Computed values

* copper platinum sulfide CuPt2S4 [P2/m, No. 10], O_S center, Wyckoff position 2n (0.24, 0.5, 0.78), chemical-potential limit that minimizes the defect formation energy: r2SCAN with HSE06 band edges formation energy with Fermi level at valence band top (charge 0) 1.40 eV
* α-Si3N4 [P31c], Li on Si's site, site 6c at 0.08 0.51 0, in the growth that favours it most: r2SCAN with HSE06 band edges formation energy with Fermi level at valence band top (charge +3) 6.57 eV, formation energy with Fermi level at valence band top (charge +2) 6.66 eV, formation energy with Fermi level at valence band top (charge 0) 7.01 eV, formation energy with Fermi level at valence band top (charge -1) 8.15 eV, formation energy with Fermi level at valence band top (charge -2) 10.49 eV, formation energy with Fermi level at valence band top (charge -3) 13.38 eV
* SrBe2N2 [I4/mcm], C on N's site, in the growth that favours it most: r2SCAN with HSE06 band edges formation energy with Fermi level at valence band top (charge +1) 0.86 eV, formation energy with Fermi level at valence band top (charge 0) 1.62 eV, formation energy with Fermi level at valence band top (charge -1) 3.60 eV
* ZrSiO4 [I41/amd, No. 141], Si_i center, at the chemical potential limit most favorable to the defect: r2SCAN with HSE06 band edges formation energy with Fermi level at valence band top (charge +4) -9.79 eV, formation energy with Fermi level at valence band top (charge +3) -4.89 eV, formation energy with Fermi level at valence band top (charge +2) -1.58 eV, formation energy with Fermi level at valence band top (charge +1) 3.54 eV, formation energy with Fermi level at valence band top (charge 0) 7.74 eV, formation energy with Fermi level at valence band top (charge -1) 13.11 eV
* ordered Mg0.5Cd0.5Te [I-42d, No. 122], Li_Mg center, at the chemical potential limit most favorable to the defect: r2SCAN+rVV10 with HSE06 band edges (remark: further charges may be stable) formation energy with Fermi level at valence band top (charge +1) 1.02 eV, formation energy with Fermi level at valence band top (charge 0) 1.00 eV, formation energy with Fermi level at valence band top (charge -1) 1.43 eV
* BaSn(PO4)2 [C2/m, No. 12], H_i center, at the chemical potential limit most favorable to the defect: r2SCAN with HSE06 band edges formation energy with Fermi level at valence band top (charge +1) -2.14 eV, formation energy with Fermi level at valence band top (charge 0) 2.75 eV, formation energy with Fermi level at valence band top (charge -1) 6.95 eV
* CuInHfS4 [Imma], N on S's site, site 8h at 0 0.01 0.25, in the growth that favours it most: r2SCAN with HSE06 band edges formation energy with Fermi level at valence band top (charge +1) 2.04 eV, formation energy with Fermi level at valence band top (charge -1) 2.32 eV
* LiZn(CO3)(OH) [Pmn21, No. 31], Mg_Li center, at the chemical potential limit most favorable to the defect: r2SCAN with HSE06 band edges (remark: further charges may be stable) formation energy with Fermi level at valence band top (charge +1) -1.75 eV, formation energy with Fermi level at valence band top (charge -1) 8.81 eV
* magnesium mercury cadmium telluride MgHg2CdTe4 [I-42m, No. 121], Li_Mg center, at the chemical potential limit most favorable to the defect: r2SCAN+rVV10 with HSE06 band edges formation energy with Fermi level at valence band top (charge +1) 0.86 eV, formation energy with Fermi level at valence band top (charge 0) 0.82 eV, formation energy with Fermi level at valence band top (charge -1) 0.85 eV
* Cu2MgSnTe4 [I-42m], Mg on Sn's site, in the growth that favours it most: r2SCAN+rVV10 with HSE06 band edges (remark: further charges may be stable) formation energy with Fermi level at valence band top (charge 0) 1.57 eV, formation energy with Fermi level at valence band top (charge -1) 1.63 eV, formation energy with Fermi level at valence band top (charge -2) 1.97 eV
* LSO (Lu2SiO5), As_Si center, at the chemical potential limit most favorable to the defect: r2SCAN with HSE06 band edges formation energy with Fermi level at valence band top (charge +1) -2.40 eV, formation energy with Fermi level at valence band top (charge 0) 2.02 eV, formation energy with Fermi level at valence band top (charge -1) 5.59 eV, formation energy with Fermi level at valence band top (charge -2) 11.25 eV, formation energy with Fermi level at valence band top (charge -3) 16.27 eV
* YAlTeO6 [P-31c, No. 163], F_O center, at the chemical potential limit most favorable to the defect: r2SCAN with HSE06 band edges (remark: further charges may be stable) formation energy with Fermi level at valence band top (charge +1) -1.90 eV, formation energy with Fermi level at valence band top (charge 0) 1.94 eV, formation energy with Fermi level at valence band top (charge -1) 5.64 eV
* BeSiAsP [I212121, No. 24], Nb_Si center, at the chemical potential limit most favorable to the defect: r2SCAN with HSE06 band edges formation energy with Fermi level at valence band top (charge +1) 2.02 eV, formation energy with Fermi level at valence band top (charge 0) 2.58 eV, formation energy with Fermi level at valence band top (charge -1) 3.91 eV, formation energy with Fermi level at valence band top (charge -2) 6.37 eV
* Ag2SnGeS4 [Pmn21, No. 31], H_i center, at the chemical potential limit most favorable to the defect: r2SCAN with HSE06 band edges (remark: further charges may be stable) formation energy with Fermi level at valence band top (charge +1) 0.40 eV, formation energy with Fermi level at valence band top (charge -1) 2.94 eV
* ordered Ga1.5Al0.5O3 [R-3, No. 148], Ga_Al center, at the chemical potential limit most favorable to the defect: r2SCAN with HSE06 band edges formation energy with Fermi level at valence band top (charge 0) 0.12 eV
* gold indium sulfide AuInS [P21/c, No. 14], Tm_In center, at the chemical potential limit most favorable to the defect: r2SCAN with HSE06 band edges (remark: further charges may be stable) formation energy with Fermi level at valence band top (charge 0) 2.20 eV